Calculated properties

GGA-PBEsol predicts that a Ga substitutional on Ge (Ga_Ge) in GeSi2O6 in C2/c (1 in 4) has a net spin magnetisation per cell of 1 μ_B and a largest single-site spin moment (m_max) of 0.137 μ_B.
r²SCAN predicts that a Mn substitutional on Ru (Mn_Ru) in intermetallic LaYRu4 in F-43m (1 in 16) (remark: doubtful) has a net spin magnetisation per cell of 5.498 μ_B.